DFT results

Q: What does r2SCAN give for tetragonal Fe8Ge2Si9 (P4/mmm) (without spin polarization)?
A: The crystal density is 6.35 g cm⁻³, the E_coh is 4.77 eV atom⁻¹ and the N(E_F) is 0.138 per eV per atom.

Task: estimate the r2SCAN result for hexagonal LiBeP (P6_3/mmc).
Answer: shear modulus G 45 GPa and Young's modulus (Y) 108 GPa

Task: estimate the r2SCAN+U result for pseudobrookite-type magnesium dititanate (without spin polarization).
Answer: theoretical direct band gap 3.49 eV
When MgTi2O5 (Cmcm) is measured, the band gap is 3.6 eV (298 K).

Task: estimate the r2SCAN+rVV10 result for monoclinic SnSe7 (C2).
Answer: net magnetic moment μ 0.0 μB per atom